Computed values

| Crystal | Symmetry | Method | Remark | Energy of mixing ΔE_mix (reference states: NiC2N2S2 and NiC2N2Se2, both in space group C2/m) [meV per atom] |
|---|---|---|---|---|
| NiC2N2SeS | Cm | HSE06 hybrid DFT | doubtful: it includes the strain energy of another functional's geometry | 2.767 |